Calculated properties

[r2SCAN+rVV10] slab of Ge(110) whose top-layer atoms are each capped with one H, etch step (*Ge)(*GeH)2GeF + HF(g) + NH3(g) → (*GeH)2GeF2 + *GeH + NH3(g) (HF breaking the Ge-Ge back bond, with NH3 as the proton's relay), 1.36 nm² surface cell: length of the new Ge-F bond in the product = 1.76 Å, length of the new Ge-H bond in the product = 1.54 Å